We ran r²SCAN on r²SCAN+rVV10 geometries on a surface Ir atom (bonded to 9 Ir, and to 2 C of the adsorbate; 1.0 Å below the adsorbate-free surface's top heavy atom) beside intact adsorbed C2H4 on 0.25 ML O(fcc)/Ir(111)-(2×2) (surface coverage 0.98 nm⁻²) and found that its ground-state q_Bader(Ir) is 0.07 e and its Bader charge on core-ionised Ir, counting the hole's positive charge is -0.09 e.
We ran ωB97M-V//ωB97X-D3(BJ) on gaseous Al(OiPr) (name: isopropoxoaluminium) and found that its energy change of the cation on relaxation from the neutral geometry is -0.16 eV.
We ran CCSD(T)//PBE0-D3(BJ) on the gas-phase reaction SiH3(CH2tBu) → SiH2 + neopentane and found that its reaction enthalpy change, ΔH_rxn (298 K) is 213.9 kJ/mol.
We ran LAK on r²SCAN geometries on an O atom (bonded to 1 In, 2 Ga and 1 Zn; 3.94 Å from the defect) at an O vacancy (charge +2; the missing O was bonded to 2 In and 1 Zn; nearest metals In at 2.2 Å, In at 2.4 Å, Zn at 2.6 Å, Zn at 3.7 Å and Zn at 3.7 Å) in amorphous InGaZnO4 of low density (5.53 g/cm³) (remark: such values missed their lab check; a learned potential made the glass) and found that its ¹⁷O quadrupolar coupling constant C_Q is 3.79 MHz.
When atomic O adsorbed on α-cristobalite SiO2(101) with 4.9 NH2 per nm² (coverage of 0.61 nm⁻²) is calculated with r²SCAN+rVV10 (remark: the surface is metastable, as it has a lower form; at best metastable, as a reacted form is lower in r2SCAN+rVV10), the surface preparation energy (distortion to the adsorption geometry) is 0.54 eV, the interaction energy of adsorbate and substrate frozen in their adsorbed geometries is -2.59 eV, the nonlocal dispersion contribution to the adsorption energy is -0.09 eV, the change in vibrational zero-point energy (ZPE) due to adsorption is 0.08 eV and the highest adsorbate harmonic frequency is 1016 cm^-1.
When a pair of neutral N and Lu atoms in vacuum (lowest-energy state found, classical scattering from the repulsive branch, Lu incident on N at rest, as a function of laboratory energy) is calculated with scalar-relativistic r²SCAN (remark: not checked against measurements), the nuclear stopping cross-section Sn(E) at E = 1349 eV is 480 eV Å², the nuclear stopping cross-section Sn(E) at E = 4047 eV is 899 eV Å², the nuclear stopping cross-section Sn(E) at E = 13491 eV is 1540 eV Å² and the nuclear stopping cross-section Sn(E) at E = 40474 eV is 2210 eV Å².
We ran rev-vdW-DF2 on conversion of the ring species cyclo[C(CHCH)CCHCHCH]* to cyclo[C(CCH)CCHCHCH]* with release of H* onto Rh(211) (remark: this method missed its lab check) and found that its activation barrier relative to the adsorbed reactant is 0.47 eV.
We ran HSE06 on orthorhombic YPd2Ge in Pnma (r²SCAN geometry, cell setting with c < b < a) and found that its Sharvin conductance per unit area through the (001) plane is 0.157 ×10¹⁵ S/m², its Sharvin conductance per unit area through the (100) plane is 0.196 ×10¹⁵ S/m², its Sharvin conductance per unit area through the (010) plane is 0.285 ×10¹⁵ S/m², its Sharvin conductance per unit area through the (110) plane is 0.235 ×10¹⁵ S/m², its Sharvin conductance per unit area through the (101) plane is 0.182 ×10¹⁵ S/m² and its Sharvin conductance per unit area through the (011) plane is 0.214 ×10¹⁵ S/m².
When the band of the Si-Si stretch of SiH2 bonded to two Si (mixed with the Si-Si stretch of SiH3 bonded to Si; motion of the slab's own bonds; one mode per cell) at the reacting site after the step Si2H6(g) → Si2H5* + H* (at the two atoms of one dimer (bare Si and bare Si)) on Si(001)-(2×1) surface terminated with hydrogen except at the reaction site (in-plane cell area of 2.4 nm²) is calculated with PBEsol (remark: the product may have lower forms), the vibrational frequency in the harmonic approximation is 460 cm^-1.
When wurtzite Al0.67Sc0.33N with 8.33% Ga on the cation sublattice ((0001) layer biaxially strained by -2%, one Al28Sc16Ga4N48 quasirandom cell, no configurational averaging) is calculated with r²SCAN+rVV10 (remark: not checked against measurements), the stiffened longitudinal acoustic velocity along c is 8.96 km s⁻¹.
We ran HSE06 on r²SCAN+rVV10 geometries on CuInP2S6 (monolayer, structure type CuInP2S6) (εxx = εyy = -2%, relaxed from a polar configuration, dipole along +z) (remark: not checked against measurements) and found that its computed band-gap energy is 3.00 eV.
When an O atom (bonded to 4 In; 2.47 Å from the defect) at interstitial H (charge +1; as a hydroxyl; nearest metals In at 2.4 Å, In at 2.7 Å, In at 2.8 Å, In at 2.9 Å and In at 3.3 Å) in amorphous indium zinc oxide with an atomic In:Zn ratio of 2:1 is calculated with r2SCAN (remark: such values missed their lab check; a learned potential made the glass; the sign means little, as η is near 1), the ¹⁷O quadrupolar coupling constant C_Q is 1.81 MHz and the quadrupolar asymmetry is 0.93.
When a Si atom (bonded to N and 3 C) of intact adsorbed SiMe3(NMe2) on bare α-Al2O3 (0001) substrate (surface coverage 0.73 nm⁻²) is calculated with r²SCAN+rVV10, the bonded Si–N distance is 1.83 Å, the d_min(Si–C) is 1.85 Å, the max. Si-C bond distance is 1.87 Å and the z coordinate relative to the highest non-hydrogen atom of the slab without adsorbate is 3.3 Å.
When the aqueous equilibrium [AsO2(OH)2]⁻ + H4SiO4 ⇌ [AsO2(H3SiO4)(OH)]⁻ + H2O (ligand, in any protonation state: silicate) is calculated with DLPNO-CCSD(T)/CBS//B3LYP-D4 plus ωB97M-V/SMD solvation with no outer waters (remark: not checked against measurements, and ωB97M-V/SMD's mean absolute error on binding constants is 8.1 log units), the logarithmic equilibrium constant log K at 25 °C is -0.5.
We ran transition-state theory on r²SCAN+rVV10 on the reaction SiMe3(NHSiMe3) → SiMe3* + NHSiMe3* (SiMe3(NHSiMe3) = hexamethyldisilazane) on clean Cu(111) surface (0.88 nm² supercell, gas pressure 10 Pa) (remark: this method missed its lab check on sticking probabilities; crowded by its periodic images; the product can fall back, so it assumes a further step that takes 1 s; with estimated vibrations) and found that its lg(r_net / s⁻¹) per site, competing pathways excluded, T = 150 °C is -10.9, its lg(r_net / s⁻¹) per site, competing pathways excluded, T = 250 °C is -9.3, its lg(r_net / s⁻¹) per site, competing pathways excluded, T = 350 °C is -9.3 and its lg(r_net / s⁻¹) per site, competing pathways excluded, T = 450 °C is -9.9.
When the etch step *WI3 + *I → WI4(g) (the W is an adatom, and takes I from the terrace) on W(110) with 0.9 I per nm² on its terrace (1.13 nm² cell) is calculated with RPBE//r²SCAN+rVV10 (remark: not checked against measurements; the initial surface has a lower form; the open-shell product is less sure), the reaction energy with the separated products as the final state is 5.30 eV.
When the NH* adlayer on TiSi(210) (Si termination, b < c < a) (in-plane cell area 0.97 nm²) is calculated with rev-vdW-DF2 (remark: the surface itself rearranges), the Φ(θ = 14.4 nm⁻²) is 4.74 eV, the mean Bader charge per adsorbate at 14.4 per nm² is -1.34 e, the Φ(θ = 16.4 nm⁻²) is 5.27 eV, the mean Bader charge per adsorbate at 16.4 per nm² is -1.32 e, the Φ(θ = 18.5 nm⁻²) is 4.93 eV and the mean Bader charge per adsorbate at 18.5 per nm² is -1.28 e.
When R3m InGaZnO4 with 25% of the Ga atoms replaced by Nb (3.1×10²¹ cm⁻³) (non-SOC calculation, crystal with distinct Ga and Zn layers, ordered array of charge-neutral dopants, local symmetry Cs, undoped lattice constants from r2SCAN) is calculated with HSE06 on r²SCAN geometries (remark: this method missed its lab check; another form is close in energy, and other methods may prefer it), the cc component of the optical mass tensor for undoped host bands rigidly filled to the same electron density is 1.05 m₀ and the rigid-band optical mass m*_opt perpendicular to c of the undoped crystal at matched electron density is 0.532 m₀.
When a Pt interstitial in 4H-carborundum in P63mc (in the energetically most favorable arrangement on its migration route) is calculated with r2SCAN (remark: a rival form or path lies close; not checked against measurements), the lowest eigenvalue of the elastic dipole tensor in charge state +2, with the Fermi level at the VBM (positive for lattice expansion) is 23.1 eV, the second-largest principal value of the elastic dipole tensor Pij at q = +2 with the Fermi level at the valence band edge (positive sign for expansion) is 30.1 eV and the maximum principal elastic dipole, charge +2, EF − E_VBM = 0 (positive for expansion) is 48.4 eV.
When an O atom (bonded to 2 In and 2 Ga; 3.99 Å from the defect) at an O vacancy (charge 0; the missing O was bonded to 2 In and 1 Ga; nearest metals In at 2.2 Å, In at 2.3 Å, Ga at 2.9 Å, In at 3.0 Å and Zn at 3.4 Å) in amorphous In-Ga-Zn-O (In:Ga:Zn = 2:3:1) is calculated with LAK on r²SCAN geometries (remark: such values missed their lab check; a learned potential made the glass; it may ionize in a larger cell), the ¹⁷O quadrupolar coupling constant C_Q is 2.43 MHz.
When a freestanding (001)-oriented rutile TiO2 (P42/mnm) film 10 cation layers thick (biaxially strained by -2%, no adsorbates) is calculated with r²SCAN+rVV10 (remark: not checked against measurements), the ⟨q_Bader⟩ of cations in cation layer 7 (numbered from the higher-E_vac side) is 2.35 e, the ⟨q_Bader⟩ of cations in cation layer 8 (numbered from the higher-E_vac side) is 2.33 e, the ⟨q_Bader⟩ of cations in cation layer 9 (numbered from the higher-E_vac side) is 2.32 e and the ⟨q_Bader⟩ of cations in cation layer 10 (numbered from the higher-E_vac side) is 2.22 e.
We ran PBEsol on r²SCAN+rVV10 geometries on Ruddlesden-Popper Sr4Ti3O10 with 2 Al for Ti and 1 O vacancy in 2 formula units (lowest arrangement found, stress-free, space group Amm2, the ideal Ruddlesden-Popper cell's axes a ≤ b) (remark: not checked against measurements) and found that its avg. Sr Born effective charge (BEC, aa component) is 2.41 e, its average Sr Born charge Z* parallel to b is 2.41 e, its mean cc component of the Born effective charge tensor of Sr is 2.70 e, its avg. Ti Born effective charge (BEC, aa component) is 6.28 e, its average Ti Born charge Z* parallel to b is 6.28 e and its mean cc component of the Born effective charge tensor of Ti is 5.92 e.
We ran r²SCAN on r²SCAN+rVV10 geometries on O in place of N at the 180° domain wall on (10-10) in wurtzite AlN (the zigzag inversion boundary IDB*, at +4% biaxial strain across the polar axis, charge +1, one defect per 94 Å² of wall, wall moving held flat) (remark: not checked against measurements; uncorrected for its images' field, which can attract the wall) and found that its activation energy of the single wall step that crosses the defect, taken in the easier direction is 1.906 eV, its energy barrier for the domain wall to step through the defect in the harder direction is 2.055 eV, its overall activation energy for the domain wall to cross the defect, easier direction is 2.141 eV and its maximum cumulative energy rise as the domain wall passes the defect, harder direction is 2.146 eV.
When the gas-phase dissociative ionization e⁻ + C2F5 → C2F4 + F⁺ + 2 e⁻ (parent molecule: pentafluoroethyl radical) is calculated with ωB97M-V//ωB97X-D3(BJ) (remark: not checked against measurements), the thermodynamic threshold energy at 0 K is 20.54 eV.